Calculated properties

- Sc4SbS3 (I4/mmm): MACE-MPA-0 (machine-learned potential) volume 19.8 Å³ per atom
- TiCo4Pt intermetallic (F-43m): r2SCAN meta-GGA (remark: doubtful) magnetic moment 1.07 μB per atom
- vanadium copper nitride V3CuN (Pm-3m), lattice fixed to that of Co3CuN: r2SCAN meta-GGA bulk modulus 374 GPa
- Pb3Cd3SSe5 (P3m1): DFT (PBEsol) computed smallest direct gap 1.092 eV
- C2H6Cl2SO (P21), 2 GPa: PET-MAD-S 1.6+D3(BJ) (machine-learned potential) lowest optical phonon at the zone centre (negative if imaginary) 42.23 cm⁻¹
- Ba5Sb2OS (P4/mmm): MACE-MPA-0 (machine-learned potential) elastic constant C44 16.86 GPa, Poisson's ratio (Hill average) 0.255, longitudinal speed of sound in a polycrystal 3.466 km/s, transverse speed of sound in a polycrystal 1.989 km/s, elastic Debye temperature 196.6 K
- magnesium lead tin sulfide MgPbSnS3 (P3m1): BEEF-vdW lowest optical phonon at the zone centre (negative if imaginary) 43.29 cm⁻¹
- uranium vanadium carbide UVC2 (Pnma): r²SCAN+SOC density of states within about 0.4 eV of the Fermi level 1.049 states/eV per atom
- Sc4AgNi2Mg intermetallic (R-3m): r2SCAN meta-GGA density 4.877 g/cm³, mean distance to the nearest neighbour 2.826 Å, lattice constant a 4.677 Å, lattice constant c 23.16 Å, mean distance from the Mg site to its 8 nearest neighbours 2.904 Å
- BaScSnF (P4/nmm): DFT-LDA volume 25.6 Å³ per atom
- lead zinc oxide PbZn7O8 (P3m1): DFT (PBEsol) computed band gap 1.16 eV
- SrYFe2O5 (P4/mmm): PBEsol+DMFT largest lasting moment of a d shell in the paramagnet 4.117 μB, largest instantaneous moment of a d shell 4.180 μB